DFT results

| Compound | Functional | Remark | Dissociation enthalpy at 298 K [kJ/mol] |
|---|---|---|---|
| gas-phase reaction [RuCp(CO)2]2 → 2 RuCp(CO)2 | r2SCAN-D4//PBE0-D3(BJ) | not checked against measurements | 224.5 |
| the gas-phase reaction [Al(OEt)3]2 → 2 Al(OEt)3 | r2SCAN-D4//PBE0-D3(BJ) | not checked against measurements | 281.2 |
| gas-phase reaction [V(CF3)4]2 → 2 V(CF3)4 | r2SCAN-D4//PBE0-D3(BJ) | not checked against measurements; a ground state's spin is unsure | 12.5 |
| gas-phase reaction Mo2O4Br4 → 2 MoO2Br2 | r2SCAN+rVV10//PBE0-D3(BJ) | not checked against measurements | 26.0 |
| gas-phase reaction [B(OSiMe3)3]2 → 2 B(OSiMe3)3 | ωB97M(2)//PBE0-D3(BJ) | not checked against measurements; the dimer is a loose pair | 27.5 |
| gas-phase reaction [Sb(OH)3]2 → 2 Sb(OH)3 | r2SCAN-D4//PBE0-D3(BJ) | not checked against measurements | 69.5 |
| gas-phase reaction Mo2Cl10 → 2 MoCl5 | r2SCAN-D4//PBE0-D3(BJ) | not checked against measurements; a ground state's spin is unsure | 51.9 |
| gas-phase reaction [Lu(NEt2)3]2 → 2 Lu(NEt2)3 | ωB97M(2)//PBE0-D3(BJ) | not checked against measurements | 248.7 |